Computed values

InGaZnO₄ in the amorphous state, O atom (bonded to 1 In and 2 Ga; 3.10 Å from the defect) at an O vacancy (charge +2; the missing O was bonded to 2 In and 1 Ga; nearest metals Ga at 2.4 Å, In at 2.5 Å, In at 2.5 Å, Ga at 3.0 Å and Zn at 3.1 Å) by DFT-r2SCAN (remark: such values missed their lab check; a learned potential made the glass) => quadrupole coupling C_Q of ¹⁷O 4.54 MHz, field-gradient asymmetry η 0.76